With HSE06 on r²SCAN geometries, we obtain for W-doped InGaZnO4 (R3m, 25% of Ga sites substituted, 3.1×10²¹ cm⁻³) (periodically doped crystal, Ga and Zn segregated by layer, neutral dopants in a Cs configuration, cell held at the pristine r2SCAN size and shape, no spin-orbit interaction) (remark: not checked against measurements; another form is close in energy, and other methods may prefer it; unreliable, as the coarse k-mesh may polarize the carriers falsely; dopant states pin the Fermi level, so the carrier count is an estimate) a difference in valence band edge energy between spin channels (minority minus majority) of 0.074 eV and a minority-spin CBM minus majority-spin CBM of 0.718 eV.
With HSE06 on r²SCAN geometries, we obtain for MgZnO2 (Pmc21) with Ce replacing 6.25% of the Zn atoms, i.e. 1.3×10²¹ Ce atoms per cm³ (atomically ordered alloy, neutral dopants on a regular lattice, r2SCAN cell of the dopant-free crystal, SOC off) (remark: not checked against measurements; unreliable, as the coarse k-mesh may polarize the carriers falsely) a difference in valence band edge energy between spin channels (minority minus majority) of 0.000 eV and a minority-spin CBM minus majority-spin CBM of 0.016 eV.